Simulation summary

HfAlCN (space group P3m1) was studied in MACE-MPA-0 (machine-learned potential), where its V/N equals 11.3 Å³/atom.